First-principles data

With r2SCAN+rVV10, we obtain for the reaction MoCl4* + H2 → MoHCl3* + HCl on amorphous SiO2 with an OH density of 4.1 per nm², holding the product of O-H* + MoCl5 → O-MoCl4* + HCl (slab cell with a surface area of 1.45 nm²) (remark: not checked against measurements; from a constrained structure, not a true saddle; one patch of a glass that a learned potential made; the precursor's own reaction is doubtful; the slab has a lower form) a TS energy relative to separated reactants of 0.84 eV.